Computed values

We ran DFT-LDA on a 2D sheet of CdI2 and found that its E_vac − E_VBM is 6.35 eV.
When a sheet of Sb4S3Se3 (+1% biaxial strain in its plane) is calculated with HSE06@PBE (remark: doubtful), the E_vac − E_VBM is 5.92 eV.
We ran BLYP on a 2D sheet of SnGeS3 and found that its E_vac − E_VBM is 5.59 eV.
We ran r²SCAN on a 2D sheet of WMo2S6 (biaxial in-plane strain ε = +3%) and found that its E_vac − E_VBM is 5.86 eV.